Computed values

TiTaO3N (P21/c), (21-1) surface | r2SCAN | surface energy per unit area: 1.10 J m⁻²